{"compound": "HCOOH(ads) on Ir(111) with an initial EtCp coverage of 1.2 per nm²", "system": "slab area 1.61 × 10⁻¹⁴ cm² per cell", "method": "rev-vdW-DF2", "remark": "this method missed its lab check on clean surfaces", "chemisorption or physisorption energy (negative if bound) [eV]": -0.64}